First-principles data

Calculations on NiRhIrPt (P4mm) with r2SCAN yield a theoretical E<sub>g</sub> of 0.00 eV.
With HSE06, we obtain for Co3Sn(PO4)4 (Pm) a theoretical E<sub>g</sub> of 1.63 eV.
With HSE06, we obtain for lead fluoroberyllate (Pnma) a theoretical E<sub>g</sub> of 6.72 eV.
Calculations on NiIr<sub>2</sub>F<sub>8</sub> (C2/m) with r2SCAN+U yield a theoretical E<sub>g</sub> of 0.31 eV.
With HSE06, we obtain for AgMg2WO6 (P21/c) a theoretical E<sub>g</sub> of 1.74 eV.
Calculations on the thallium lead uranium sulfide Tl2Pb2US6 (C2/m, monoclinic) with HSE06 yield a theoretical E<sub>g</sub> of 2.11 eV.
Calculations on TaRhAu2 (Pmma) with r2SCAN yield a theoretical E<sub>g</sub> of 0.00 eV.
With r2SCAN, we obtain for AcMg<sub>2</sub>VN<sub>4</sub> (Pmn2<sub>1</sub>) a theoretical E<sub>g</sub> of 2.72 eV.